{"compound": "Zn7P10", "space_group": "Fdd2", "system": "Ge on P's site, site 16b at 0.05 0.37 0.6", "method": "r²SCAN with HSE06 band edges", "zero phonon line (electron capture at charge 0) [eV]": 1.52, "relaxation energy (electron capture at charge 0) [eV]": 0.20, "mean phonon energy (electron capture at charge 0) [meV]": 23, "lower bound on the Huang Rhys factor (electron capture at charge 0)": 8.9, "classical barrier to nonradiative capture (electron capture at charge 0) [eV]": 2.12, "emission peak if radiative (electron capture at charge 0) [eV]": 1.32}
{"compound": "Mg2ZnO3", "space_group": "Cmc21", "system": "Ce on Zn's site", "method": "r²SCAN with HSE06 band edges", "remark": "further charges may be stable", "zero phonon line (hole capture at charge +1) [eV]": 2.15, "relaxation energy (hole capture at charge +1) [eV]": 0.80, "mean phonon energy (hole capture at charge +1) [meV]": 62, "lower bound on the Huang Rhys factor (hole capture at charge +1)": 12.8, "classical barrier to nonradiative capture (hole capture at charge +1) [eV]": 0.57, "emission peak if radiative (hole capture at charge +1) [eV]": 1.35}